| compound | symmetry | theory | result |
|---|---|---|---|
| Ba4RhO6 | R-3c | r²SCAN | cell volume per atom 17.4 Å3/atom |
| HfAs2 | I4/mcm | r²SCAN | principal EFG component V_zz at the Hf site -4.84 ×10²¹ V/m²; Hf-site field-gradient asymmetry parameter 0.00; magnitude of the Hf quadrupole coupling constant 395 MHz; highest-frequency Hf NQR line 84.6 MHz; principal EFG component V_zz at the As site 17.1 ×10²¹ V/m²; As-site field-gradient asymmetry parameter 0.51 |
| CsTe4 | P21/c, monoclinic | r²SCAN+rVV10 | number of electrons in occupied 5p states per Cs atom 6.0; band center ε_5p − E_VBM of occupied Cs states -9.00 eV; number of electrons in occupied 5s states per Te atom 1.9; band center ε_5s − E_VBM of occupied Te states -11.24 eV; number of electrons in occupied 5p states per Te atom 4.2; band center ε_5p − E_VBM of occupied Te states -2.80 eV |
| Al5RuCo4 | P4/mmm, tetragonal | r²SCAN | shortest Co–Al bond length 2.46 Å; shortest Ru–Al bond length 2.53 Å |
| Tl3TaSe4 | I-43m | r²SCAN+rVV10 | average partial charge on thallium by Bader partitioning 0.56 e; average partial charge on tantalum by Bader partitioning 1.80 e; average partial charge on selenium by Bader partitioning -0.87 e |
| BiZnPt5 | P4/mmm, tetragonal | r²SCAN | plasma energy ħω_p 4.24 eV; √⟨v_F²⟩ 4.94 ×10⁵ m/s; ρ·λ 16.0 ×10⁻¹⁶ Ω m²; lowest plasma frequency ω_p 4.20 eV; highest plasma frequency ω_p in any direction 4.26 eV; ρλ product along the best axis 14.7 ×10⁻¹⁶ Ω m² |
| AlI3O9 | P63, hexagonal | r²SCAN | modulus of elasticity in shear 24.4 GPa; Young modulus 60.8 GPa; Poisson coefficient 0.25; density 4.95 g/cc; B 36.7 GPa; A_U 1.7 |
| Sr12Ga6Sn | Im-3 | r²SCAN | number of electrons per f.u. not assigned to any atom 1.47 |